Computed values

* Lu6CoRhNi4 (I4/mmm): GGA-PBEsol formation enthalpy -0.47 eV atom⁻¹
* GaBNP (Pmc21): r²SCAN+SOC formation enthalpy -0.37 eV atom⁻¹
* InAsO3 (R3m, #160): SCAN formation enthalpy -1.56 eV atom⁻¹
* Zr2Ru3PtSi3 (Amm2, #38): MS-PBEl (remark: doubtful: it includes the strain energy of another functional's geometry) formation enthalpy -0.79 eV atom⁻¹